DFT results

3-atom copper nucleus on the clean GaN(10-10) surface, unreacted with the surface by r2SCAN+rVV10 (remark: this method missed its lab check) → energy of the heaped or upright form less the flat-lying form 1.10 eV
Ag3 cluster on freestanding monolayer MoS2 with one in 16 top S atoms missing, unreacted with the surface by rev-vdW-DF2 (remark: the same calculation in r2SCAN+rVV10 missed its lab check; the flat form isn't level) → energy of the heaped or upright form less the flat-lying form -0.10 eV
6-atom ruthenium nucleus on the clean IrO2(110) surface, unreacted with the surface by PBEsol (remark: the same calculation in r2SCAN+rVV10 missed its lab check; may include a change of the surface itself; the thin slab distorts) → energy of the heaped or upright form less the flat-lying form -1.48 eV
aluminum cluster (n = 6) on a bare TiN(111) substrate with an titanium-terminated surface, unreacted with the surface by RPBE (remark: the same calculation in r2SCAN+rVV10 missed its lab check; a larger cell may hold a lower, longer shape; the slab's magnetism may be an artefact) → energy of the heaped or upright form less the flat-lying form 1.05 eV
Cu5 cluster adsorbed on clean alpha-MoO3(010), unreacted with the surface by r2SCAN+rVV10 (remark: this method missed its lab check; may include a change of the surface itself; an atom lies within the surface; the program warned about an electronic state) → energy of the heaped or upright form less the flat-lying form -0.06 eV
a 6-atom Au cluster on bare β-Si3N4(0001), unreacted with the surface by PBEsol (remark: the same calculation in r2SCAN+rVV10 missed its lab check; the surface is metastable, as it has a lower form; the flat form isn't level) → energy of the heaped or upright form less the flat-lying form -0.13 eV
W_4 cluster on bare TaN(100) with a distorted cubic structure of the substrate, unreacted with the surface by r2SCAN+rVV10 (remark: this method missed its lab check; rests on an intact structure that is metastable against reacting with the surface; the program warned about an electronic state; the slab's magnetism may be an artefact; a soft, vacancy-free slab, unlike the real crystal) → energy of the heaped or upright form less the flat-lying form 1.81 eV
Rh_4 cluster on fluorinated α-Al2O3(0001) (15.3 bridging F/nm²), unreacted with the surface by PBEsol (remark: the same calculation in r2SCAN+rVV10 missed its lab check) → energy of the heaped or upright form less the flat-lying form -0.04 eV
Sb_5/ML-WSe2 (ML = monolayer), unreacted with the surface by r2SCAN+rVV10 (remark: this method missed its lab check) → energy of the heaped or upright form less the flat-lying form -0.93 eV
6-atom Ag cluster on Ru(0001), with a full layer of H in fcc hollows, unreacted with the surface by RPBE (remark: the same calculation in r2SCAN+rVV10 missed its lab check) → energy of the heaped or upright form less the flat-lying form -0.37 eV
rhodium cluster containing 3 atoms, supported on copper(100), unreacted with the surface by PBEsol (remark: the same calculation in r2SCAN+rVV10 missed its lab check) → energy of the heaped or upright form less the flat-lying form 1.92 eV
adsorbed nickel cluster of 6 atoms on graphene, unreacted with the surface by rev-vdW-DF2 (remark: the same calculation in r2SCAN+rVV10 missed its lab check; the program warned about an electronic state) → energy of the heaped or upright form less the flat-lying form -1.35 eV
2-atom Cu nanocluster on the Si(100)-(2×1) surface whose dimer atoms are each terminated by one H, unreacted with the surface by rev-vdW-DF2 (remark: the same calculation in r2SCAN+rVV10 missed its lab check; an atom lies within the surface) → energy of the heaped or upright form less the flat-lying form 0.33 eV
Bi_4 supported on single-layer h-BN, unreacted with the surface by PBEsol (remark: the same calculation in r2SCAN+rVV10 missed its lab check) → energy of the heaped or upright form less the flat-lying form -1.87 eV
2-atom platinum nucleus on the clean AlN(10-10) surface, unreacted with the surface by rev-vdW-DF2 (remark: the same calculation in r2SCAN+rVV10 missed its lab check) → energy of the heaped or upright form less the flat-lying form 1.74 eV
a 4-atom Ru cluster on α-cristobalite SiO2(101) with 4.9 single silanols per nm², unreacted with the surface by PBEsol (remark: the same calculation in r2SCAN+rVV10 missed its lab check; rests on an intact structure that is metastable against reacting with the surface; the flat form isn't level) → energy of the heaped or upright form less the flat-lying form -0.05 eV